{"formula": "Cd2HgS3", "sg": "I-4m2, No. 119", "case": "neutral native Hg interstitial (Hg_i), (001) biaxial strain ε = +1%, 30-atom cell, relative to the pure elements", "xc": "PET-OMat-S (machine-learned potential)", "formation energy E_f [eV]": 2.19}
{"formula": "In2Ga4PSb5", "sg": "Pm, No. 6", "case": "Te substituting for Sb (Te_Sb) (site 2 of 5), 1 of 10 replaced", "xc": "DFT-LDA", "average DOS within approximately ±0.4 eV of the Fermi level [states/eV per atom]": 0.131}
{"formula": "HfSSe", "sg": "P3m1, No. 156", "case": "two-dimensional structure, 1 monolayer", "xc": "PBE+D3(BJ)", "IP [eV]": 5.70}
{"formula": "PdTe2", "sg": "Pa-3, No. 205", "xc": "DFT (PBEsol)", "ρ [g/cm^3]": 8.456, "mean nearest-neighbour (NN) spacing [Å]": 2.714, "unit-cell parameter a [Å]": 6.574, "average distance d_avg from Te to the 4 nearest atoms [Å]": 2.782, "experimental value": "PdTe2 (Cd(OH)2 (C6) type, P-3m1): density = 8.33 g/cm³ (single crystal, pycnometry)"}